First-principles data

HISS predicts that $\mathrm{Rh_{Hf}}$ in m-hafnia (total magnetic moment 2 μB for q = +1 and 1 μB for q = 0) (remark: the spin is unsure; such values missed their lab check) has an E$_{em}$^vert (e⁻ capture, initial q = +1) of 4.53 eV and a vertical photoionisation energy for electron release from charge state 0 of 6.37 eV.